Calculated properties

Calculations on Ni₂HfSi₂ (space group #139) (-1% uniaxial strain parallel to [001]) with PBEsol yield a ρλ figure of merit for c-axis transport of 7.210 10⁻¹⁶ Ω m², an energy relative to the unstrained structure of 0.629 meV per atom and a σ (uniaxial, tension positive) of -1.640 GPa.
With r²SCAN, we obtain for hcp Rh (space group P63/mmc) (at 4 GPa) a ρλ figure of merit for c-axis transport of 2.668 10⁻¹⁶ Ω m².
With r²SCAN, we obtain for Ir5In (space group P-62m) a ρλ figure of merit for c-axis transport of 10.05 10⁻¹⁶ Ω m².
Calculations on Sc₂N (space group #141) with r²SCAN yield a ρλ figure of merit for c-axis transport of 16.88 10⁻¹⁶ Ω m² and an energy difference ΔE with respect to the P63mc phase of 10.64 meV per atom.
With r²SCAN, we obtain for AlCd₂Ca₃ (space group #123) a ρλ figure of merit for c-axis transport of 16.69 10⁻¹⁶ Ω m².
With PBEsol, we obtain for MoZr (space group #129) a ρλ figure of merit for c-axis transport of 12.69 10⁻¹⁶ Ω m².
Calculations on Ti2NbRh3 (space group P4/mmm) with r²SCAN yield a ρλ figure of merit for c-axis transport of 15.67 10⁻¹⁶ Ω m².
Calculations on ZrYB₄ (space group #191) with r²SCAN yield a ρλ figure of merit for c-axis transport of 15.98 10⁻¹⁶ Ω m².
With r²SCAN+rVV10, we obtain for NiRhZn₄ (space group #139) a ρλ figure of merit for c-axis transport of 17.07 10⁻¹⁶ Ω m².
With r²SCAN, we obtain for Ru₂TaV₃ (space group #123) a ρλ figure of merit for c-axis transport of 9.093 10⁻¹⁶ Ω m².
With PBEsol, we obtain for Pd₂YAl (space group #123) a ρλ figure of merit for c-axis transport of 9.621 10⁻¹⁶ Ω m², a Poisson's ratio (Voigt–Reuss–Hill average) of 0.351, a polycrystalline P-wave velocity of 4.671 km/s, a v_t (polycrystal) of 2.236 km/s and a Debye temperature from elastic wave velocities of 290.4 K.
Calculations on GaCd (space group #187) (at the lattice parameters of MgGa) with r²SCAN yield a ρλ figure of merit for c-axis transport of 6.577 10⁻¹⁶ Ω m².